Task: estimate the PBEsol result for Zr$_{4}$NbNi$_{5}$Sn$_{5}$ intermetallic in R3m.
Answer: density of electronic states g(E) within roughly 0.4 eV on either side of the Fermi level 0.313 states/eV per atom

Q: What does PBEsol+DMFT give for a (0 0 1) slab of bismuth manganese oxide BiMnO$_{3}$ in Pnma (10.8 Å slab)?
A: The largest paramagnetic-state d-shell local moment at long times is 3.895 μ_B and the max. instantaneous d moment is 3.982 μ_B.

Q: What does r2SCAN give for an antimony-on-tin substitution (Sb$_{\mathrm{Sn}}$) (6-fold site) in calcium tin oxide CaSn$_{2}$O$_{4}$ in Imma (substitution level 1/8)?
A: The cell length a is 6.253 Å, the b-axis length is 7.586 Å, the c is 9.130 Å, the mean distance between the dopant and its 6 nearest neighbours is 2.093 Å and the per-atom volume change ΔV/V$_{0}$ is 0.593 %.

Q: What does r2SCAN give for a titanium-on-niobium substitution (Ti$_{\mathrm{Nb}}$) (next to 2 Au and 12 Nb) in Nb$_{3}$Au$_{2}$ intermetallic in I4/mmm (substitution level 1/15)?
A: The substitution energy is 0.2 eV.

Task: estimate the HSE12s result for a (11$\bar{2}$0) slab of Co$_{2}$AgCu intermetallic in R3m (6.5 Å slab) (remark: doubtful: the cells may be in different spin or electronic states, so their differences needn't come from the stated change).
Answer: work function Φ 4.0 eV

Q: What does PET-OMat-S (machine-learned potential) give for RuPtRh$_{4}$Co$_{2}$Al$_{8}$ in P2/m?
A: The isotropic shear modulus μ (Hill approximation) is 84.97 GPa, the E$_{VRH}$ is 221.1 GPa, the maximum phonon frequency at Γ (simulation cell) is 393.4 cm-1, the Poisson's ratio ν$_{H}$ in the Hill approximation is 0.301, the longitudinal acoustic velocity (polycrystalline average) is 6.040 km/s and the polycrystalline transverse sound velocity is 3.222 km/s.

Q: What does PBEsol give for a (0 1 0) slab of manganese boride MnB$_{4}$ in Pnnm (8.0 Å slab)?
A: The magnetic moment is 0.0 Bohr magnetons per atom.

Q: What does PET-OMat-S (machine-learned potential) give for a (0 1 0) slab of Fe$_{3}$CoNi$_{6}$ intermetallic in P2$_{1}$/m (4.0 Å slab)?
A: The surface energy σ is 2.0 J/m^2.

Q: What does r2SCAN+D3(BJ)-ATM give for a (11$\bar{2}$0) slab of SrMgPd$_{4}$Sn$_{2}$ intermetallic in R$\bar{3}$m (4.5 Å slab)?
A: The surface energy σ is 1.1 J/m^2.

Q: What does vdW-DF2 give for a neutral Sr vacancy (8-fold site) in Sr3LaPd4 in P4/mmm (32-atom cell)?
A: The density of electronic states g(E) within roughly 0.4 eV on either side of the Fermi level is 0.394 states/eV per atom.

Task: estimate the r2SCAN result for Mg$_{2}$Al$_{4}$Ti$_{2}$SO$_{11}$ in P1 (pair in the middle configuration) (remark: doubtful: the cells may differ in a second way, such as a distortion that only some of them made, so their differences needn't come from the stated change).
Answer: binding energy E$_{b}$ of the defect pair (negative for attraction) -0.218 eV

Q: What does HSE06 give for a (0 1 0) slab of TaRu$_{3}$Co$_{2}$Al$_{4}$ intermetallic in Amm2 (8.4 Å slab) (remark: doubtful: it includes the strain energy of another functional's geometry)?
A: The surface energy σ is 2.3 J/m^2.

Q: What does r2SCAN give for LaNi$_{4}$In$_{6}$ intermetallic in I$\bar{4}$2m?
A: The density of electronic states g(E) within roughly 0.4 eV on either side of the Fermi level is 0.406 states/eV per atom.

Q: What does r2SCAN give for a lead-on-aluminum substitution (Pb$_{\mathrm{Al}}$) in TiAl$_{2}$ intermetallic in I4/mmm (substitution level 1/18)?
A: The substitution energy is 1.7 eV.

Task: estimate the HISS result for a (0 1 0)-oriented Y$_{6}$SbTe$_{3}$S$_{2}$ surface in C2/m (12.3 Å slab).
Answer: work function Φ 2.8 eV

Q: What does r2SCAN give for the calcium cobalt platinum nitride Ca$_{2}$CoPtN in P4/mmm (remark: doubtful: a missing or small moment may come from starting with too little spin, or none)?
A: The density of electronic states g(E) within roughly 0.4 eV on either side of the Fermi level is 0.480 states/eV per atom.

Q: What does PBEsol give for a silicon-on-gallium substitution (Si$_{\mathrm{Ga}}$) (site 1 of 5) in SrZn$_{3}$Ga$_{9}$ intermetallic in C2/m (5.56% Si-doped)?
A: The cell length a is 5.111 Å, the b-axis length is 14.84 Å, the c is 6.672 Å, the mean distance between the dopant and its 6 nearest neighbours is 2.667 Å and the per-atom volume change ΔV/V$_{0}$ is -0.703 %.

Q: What does r2SCAN give for KAgRuCl6 in P312?
A: The cell length a is 6.673 Å and the c is 6.628 Å.

Task: estimate the r2SCAN result for a barium-on-rubidium substitution (Ba$_{\mathrm{Rb}}$) in alpha-RbN$_{3}$ in I4/mcm (substitution level 1/8).
Answer: calculated largest E$_{g}$ near the Fermi energy 4.348 eV and calculated energy gap between occupied and unoccupied states 0.000 eV

Task: estimate the r2SCAN result for Sn5Ge6C in Cm.
Answer: cell length a 15.51 Å, b-axis length 4.123 Å and c 9.903 Å

Q: What does HSE06+D3(BJ) give for a neutral germanium-on-tin antisite (Ge$_{\mathrm{Sn}}$) (next to 3 S and 3 Se) in SnGeSSe$_{3}$ in P3m1 (supercell of 36 atoms)?
A: The calculated largest E$_{g}$ near the Fermi energy is 0.543 eV and the calculated energy gap between occupied and unoccupied states is 0.543 eV.

Task: estimate the HISS result for a (1 0 0) slab of barium zinc titanium selenide BaZnTiSe$_{4}$ in P4/nbm (4.1 Å slab).
Answer: calculated minimum direct band gap 3.440 eV

Q: What does LDA give for a (0 1 0)-oriented InAl$_{4}$PAs$_{4}$ surface in Cm (4.0 Å slab)?
A: The calculated band gap is 1.9 eV.

Q: What does r2SCAN give for a (1 0 0) slab of CaPdNiAl$_{5}$ intermetallic in Imm2 (9.8 Å slab)?
A: The ⟨d$_{NN}$⟩ is 2.481 Å, the height difference between the highest and lowest nuclei in the film is 7.860 Å and the minimum atomic pair distance r$_{min}$ is 2.293 Å.

Task: estimate the PBEsol result for an antimony-on-silicon substitution (Sb$_{\mathrm{Si}}$) (4-fold site) in plutonium platinum silicide PuPt$_{2}$Si$_{2}$ in Cmme (substitution level 1/12) (remark: not the ground state; doubtful: the result may have an error that comes from the set-up or the analysis).
Answer: maximum atom-resolved spin moment 4.954 μ_B

Q: What does r2SCAN give for a (10$\bar{1}$0) slab of Hf$_{2}$Pd$_{3}$In intermetallic in P$\bar{3}$m1 (8.0 Å slab)?
A: The surface energy σ is 1.6 J/m^2.

Task: estimate the HSE06 result for a neutral sulfur monovacancy (V$_{\mathrm{S}}$) in a sheet of platinum sulfide PtS$_{2}$ (supercell of 36 atoms) (remark: doubtful).
Answer: valence band maximum below the vacuum level 6.3 eV

Q: What does PBEsol give for the (10-11) surface of Pd2AuBi4 in R-3m (3.9 Å film)?
A: The surface energy σ is 0.4 J/m^2.

Q: What does r2SCAN give for a neutral sulfur monovacancy (V$_{\mathrm{S}}$) (next to 2 Ti and 1 Zr) in a sheet of zirconium titanium sulfide Zr$_{2}$TiS$_{6}$ (27-atom cell, μ$_{i}$ = μ$_{i}$(pure element))?
A: The formation energy is 2.1 eV.

Task: estimate the PBEsol+U result for the (100) surface of NpOSe in P4/nmm (9.5 Å film) (remark: doubtful: it includes the strain energy of another functional's geometry).
Answer: surface energy σ 0.3 J/m^2

Task: estimate the MACE-MPA-0 (machine-learned potential) result for a neutral zinc-on-rhodium antisite (Zn$_{\mathrm{Rh}}$) in RhAg$_{3}$Zn$_{4}$ intermetallic in P4/mmm (32-atom cell, μ$_{i}$ = μ$_{i}$(pure element)).
Answer: formation energy 0.8 eV

Task: estimate the PBEsol result for a (1 1 0) slab of BaSr$_{3}$Pd intermetallic in Cmc2$_{1}$ (7.4 Å slab).
Answer: surface energy σ 0.5 J/m^2